DFT results

Calculations on BaSr2In2O6 (space group No. 139) with r²SCAN yield a number of electrons in occupied 5p states per Ba atom of 5.9, an occupied Ba 5p band centre relative to the VBM of -10.65 eV, a number of electrons in occupied 5s states per In atom of 0.6, an occupied In 5s band centre relative to the VBM of -5.04 eV, a number of electrons in occupied 5p states per In atom of 0.8 and an occupied In 5p band centre relative to the VBM of -2.80 eV. Calculations on NiBi4 (space group No. 125) with r²SCAN+rVV10 yield a Vzz(Ni) of -2.70 ×10²¹ V/m², an EFG asymmetry parameter η at the Ni site of 0.00, a magnitude of the Ni quadrupole coupling constant of 10.6 MHz, a maximum nickel nuclear quadrupole resonance (NQR) frequency of 5.30 MHz, a Vzz(Bi) of -13.2 ×10²¹ V/m² and an EFG asymmetry parameter η at the Bi site of 0.92. Calculations on K3Pm3US8 (space group No. 166) with r²SCAN+rVV10 yield an electron band mass of 12.00 m₀. With r²SCAN shifted to the HSE06 gap, we obtain for M-fergusonite praseodymium niobate a static refractive index n(0) of 2.07, a high-frequency dielectric constant of 4.28, a refractive index at 589 nm of 2.11, an optical anisotropy Δn in the long-wavelength limit of 0.085, a double refraction for 589 nm light of 0.093 and an Abbe number (νd) of 37. With r²SCAN+rVV10, we obtain for CsNbSe3 (space group No. 36) a density-of-states mass of conduction electrons of 2.0 m₀, an effective density of states in the conduction band at 300 K of 6.8e+19 cm⁻³, an energy separation to the next conduction band of 0.79 eV, a hole effective mass of 0.83 m₀, a m*_DOS,h of 0.80 m₀ and an effective density of states for holes at T = 300 K of 1.8e+19 cm⁻³. Calculations on CaAg2Ga (space group R-3m) with r²SCAN yield a reflectivity for light of wavelength 450 nm of 38 %, a reflectivity for light of wavelength 550 nm of 68 %, a reflectivity for light of wavelength 633 nm of 75 % and a reflectivity for light of wavelength 650 nm of 77 %. With r²SCAN, we obtain for Ag3Au12Sn (space group No. 123) a mean Ag Bader volume of 15.2 Å³, a mean Au Bader volume of 18.5 Å³ and a mean Sn Bader volume of 17.1 Å³. With r²SCAN, we obtain for NiPdSn4 (space group No. 123) a wavelength of the dip in reflectivity of 390 nm and a reflectance at the dip minimum of 55 %.